## NO-adsorbed hydroxylated bixbyite In<sub>2</sub>O<sub>3</sub> (111) surface, 3.4 bridging OH groups/nm², adsorbed as the whole molecule, 0.56 per square nanometre
r2SCAN+rVV10 results
shortest bond from adsorbate N to surface In: 2.61 Å
largest change in N-O bond length on adsorption: 0.004 Å